First-principles data

crystal; symmetry; functional; remark; bulk modulus [GPa]; experimental value
orthorhombic Hf4CN3; Pmmm; HSE06; -; 275; -
tetragonal Ag3AuSc4; P4/mmm; GGA-PBEsol; -; 98; -
tetragonal Al2GaN2As; I-4m2; GGA-PBEsol; -; 132; -
Nb3Cu2; I4/mmm; SevenNet-0 (machine-learned potential); doubtful: it relaxed to a cell whose proportions differ from the given one's by over 8%; 194; -
triclinic SnAlAgTeS3; P1; MACE-MPA-0+D3(BJ) (machine-learned potential); -; 34; -
cubic indium nitride; F-43m; r²SCAN; -; 139; InN (wurtzite, P63mc): bulk modulus 140 GPa (300 K, adiabatic, derived from measured elastic constants)
triclinic Ag4Ge2S2Te3Se; P1; PET-OMat-S (machine-learned potential); -; 40; -
hexagonal Mo2BSi; P63/mmc; PET-OMat-S (machine-learned potential); -; 221; -
ScCdGaAl; Pmmm; GGA-PBEsol; -; 84; -
MgLaAg2Ga2; P-3m1; HSE06; -; 69; -
tetragonal RuNbSi2; P4/nmm; GGA-PBEsol; -; 174; -
tetragonal CuNb5; P4/mmm; GGA-PBEsol; -; 184; -
tetragonal NiLaCa; I4mm; GGA-PBEsol; -; 35; -
tetragonal PtHfO4; I41md; SevenNet-l3i5+D3(BJ) (machine-learned potential); -; 227; -
monoclinic Pb2SnBa6Ge3; C2; GGA-PBEsol; -; 31; -
tetragonal manganese diantimonide; I4/mcm; GGA-PBEsol; -; 70; -